{"formula": "In2Ga4As5Sb", "sg": "Pm", "case": "neutral As vacancy (site 4 of 5), 48-atom cell", "xc": "DFT (r2SCAN)", "average nearest-neighbor outward relaxation at the defect site [Å]": -0.154, "max. displacement of host atoms [Å]": 0.547}
{"formula": "Cu4 Li1 Ni7", "sg": "Pmm2", "xc": "hybrid DFT (HSE06)", "magnetic moment [Bohr magnetons per atom]": 0.41}
{"formula": "Ag1 O6 V2", "sg": "P-1", "case": "neutral O vacancy defect (site 3 of 3), 36 atoms per supercell, pure elements as reference", "xc": "DFT-PBEsol", "E_f [eV]": 1.79}
{"formula": "Al3 Pt1 Sr1", "sg": "Fmm2", "xc": "DFT-PBEsol", "calculated energy band gap [eV]": 0.00}
{"formula": "ZrPt5Sb", "sg": "P4/mmm", "case": "Ta substituting for Zr, 1 in 4", "xc": "DFT (r2SCAN)", "substitutional energy [eV]": 1.69}
{"formula": "Ca1 Ga3 Rh1", "sg": "I4mm", "case": "Li substitutional on Ga (8-fold site), substitution level 1/15", "xc": "DFT-PBEsol", "density of states within about 0.4 eV of the Fermi energy [states/eV per atom]": 0.491}
{"formula": "Al3 As1 N2", "sg": "P3m1", "case": "neutral Li interstitial, 36 atoms per supercell, pure elements as reference", "xc": "hybrid DFT (HSE06)", "remark": "doubtful: it includes the strain energy of another functional's geometry", "E_f [eV]": 0.32}
{"formula": "Nb2Tl5S4Br9", "sg": "Immm", "case": "I substituting for Br (site 1 of 3), 11.1% I", "xc": "hybrid DFT (HSE06)", "length of lattice vector a [Å]": 7.431, "lattice parameter b [Å]": 10.33, "c-axis lattice parameter [Å]": 16.46, "⟨d⟩ from the doped site to its 6 NNs [Å]": 3.680, "relative change in mean atomic volume [%]": 2.183}
{"formula": "Na1 Ni1 O2", "sg": "P21/c", "case": "(110) surface, 11.7 Å thick layer", "xc": "DFT (r2SCAN)", "ionisation energy [eV]": 4.17}
{"formula": "C1 Cu1 Nb2 S2", "sg": "P3m1", "xc": "DFT-PBEsol", "atomic volume [Å3/atom]": 14.3}
{"formula": "Au1 Pd2 Sc5", "sg": "I4/mcm", "case": "neutral Pd-on-Sc antisite (12-fold site), 32 atoms/cell", "xc": "r2SCAN+SOC", "density of states within about 0.4 eV of the Fermi energy [states/eV per atom]": 0.954}
{"formula": "half-Heusler NbIrGe", "case": "neutral Nb vacancy defect, 24 atoms/cell", "xc": "mBJ", "calculated gap between the highest occupied and lowest unoccupied levels [eV]": 0.000}
{"formula": "As2 Cu1 Lu1 Zn1", "sg": "P3m1", "case": "neutral Zn vacancy defect, 30 atoms per supercell, pure elements as reference", "xc": "SevenNet-0 (machine-learned potential)", "E_f [eV]": 0.88}
{"formula": "Sc2FeAg", "sg": "P4/mmm", "xc": "DFT (r2SCAN)", "density of states within about 0.2 eV of the Fermi energy [states/eV per atom]": 0.469, "average electron speed at the Fermi level [10⁵ m/s]": 4.983}
{"formula": "Co1 Cu1 P2 Sr2", "sg": "P-6m2", "case": "neutral Sr vacancy defect, 24 atoms per supercell, pure elements as reference", "xc": "TM", "remark": "doubtful: it includes the strain energy of another functional's geometry", "E_f [eV]": 3.40}
{"formula": "Ag3TeSeS2F", "sg": "Cm", "xc": "WC", "remark": "doubtful: it includes the strain energy of another functional's geometry", "mixing energy relative to Ag3TeS3F and Ag3TeSe3F in the R3m structure [meV atom⁻¹]": -4.527}
{"formula": "Fe2 V3", "sg": "P4/mmm", "case": "(110) surface, 8.1 Å thick layer", "xc": "r2SCAN+rVV10", "remark": "doubtful", "work function φ [eV]": 4.52}
{"formula": "Ba1 Bi1 Li1", "sg": "P63/mmc", "case": "(11-20) surface, 12.4 Å thick layer", "xc": "DFT-PBEsol", "electron affinity χ [eV]": 2.97}
{"formula": "HfTa2Mn3", "case": "(110) film, about 9 Å thick", "xc": "hybrid DFT (HSE06)", "calculated energy band gap [eV]": 0.00}
{"formula": "Ag1 In5", "case": "(010)-oriented slab, ≈13 Å thick, In → Ga substitution at the outermost In sites", "xc": "DFT (r2SCAN)", "remark": "doubtful", "work function φ [eV]": 4.54}
{"formula": "Pd3CuAu4", "sg": "Cmmm", "xc": "EAM (force field)", "Voigt–Reuss–Hill shear modulus [GPa]": 39.03, "VRH Young's modulus [GPa]": 108.8, "highest phonon frequency at q = 0 for the cell used in the calculation [cm-1]": 172.7, "mixing energy relative to Pd3Cu5 and Pd3Au5 in the Cmmm structure [meV atom⁻¹]": -36.91, "polycrystalline Poisson's ratio ν (Hill average)": 0.393, "polycrystalline longitudinal sound velocity [km s⁻¹]": 3.761}
{"formula": "Ba2 La1 O6 Ta1", "sg": "C2/m", "case": "Mn substitutional on Ta, substitution level 1/4", "xc": "DFT (r2SCAN)", "net spin magnetic moment per cell [Bohr magnetons]": 2, "maximum local spin moment [Bohr magnetons]": 2.252}
{"formula": "Cu1 Hf1 Sn1", "sg": "P4/nmm", "xc": "DFT (r2SCAN)", "density of states within about 0.4 eV of the Fermi energy [states/eV per atom]": 0.386}
{"formula": "B2 ScAu", "case": "(110) surface, 4.7 Å thick layer", "xc": "hybrid DFT (HSE06)", "density of states within about 0.2 eV of the Fermi energy [states/eV per atom]": 0.644}